First-principles data

[r2SCAN+rVV10] clean (010) face of orthorhombic NiSi (Pnma, shortest axis b), I atom (bonded to Si, and to 2 Ni of the surface) of intact adsorbed SiI4, adsorbed at a surface density of 0.89 × 10¹⁴ per cm² (remark: the thin slab distorts; the surface is metastable, as it has a lower form; partly dissociated, with a bond stretched by over 18%; at best metastable, as a reacted form is lower): I–Si bond length = 2.88 Å, d_min(I_ads–Ni_surf) = 2.60 Å, I-Ni bond length to surface (max) = 2.73 Å, Δz above the uppermost heavy atom of the adsorbate-free surface = 2.4 Å